According to r2SCAN+rVV10, the etch step *IrF3 + *F → IrF4(g) (the Ir is an adatom, and takes F from the terrace) on Ir(111) bearing 3.9 terrace F per nm² (1.02 nm² supercell) (remark: a structure isn't fully relaxed) has an Ir-F separation at the saddle point (bond formed in the reaction) of 2.15 Å and a ν$_{imag}$ of the transition state (lower bound) of 73 cm-1.